Crystal	Space group	System	Method	Remark	Quadrupole coupling eQVzz/h of ⁶⁹Ga [MHz]	Net spin on the atom (in its Voronoi cell) [electrons]
wurtzite GaN	No. 186	Ga-site vacancy (V_{Ga}), charge -1, spin 1, about Cs symmetry, nucleus: Ga with 4 N at 1.86 to 1.98 Å, 3.85 Å from the atom with the most spin, mean of 2 alike	PBEsol on HSE06 geometries	-	-24.8	0.002
beta-Ga2O3	C2/m	Al on Ga's site next to interstitial O, charge -1, spin 1/2, on the Ga site with 6 O at a mean 2.00 Å, about C1 symmetry, nucleus: Ga with 5 O at 1.87 to 2.00 Å, 2.0 Å from the atom with the most spin	PBEsol on HSE06 geometries	this charge is never the stable one	-16.6	-0.007